First-principles data

Calculations on the (11-20) surface of BaSrO2 [P-6m2] (9.1 Å film) with r2SCAN+D3(BJ) (remark: doubtful: it includes the strain energy of another functional's geometry) yield a surface energy of 1.06 J/m2. Calculations on the (0 0 1) face of intermetallic FeZn2 [I41/amd, No. 141] (10.9 Å film) with hybrid DFT (HSE06) yield a net moment of 0.90 μB/atom.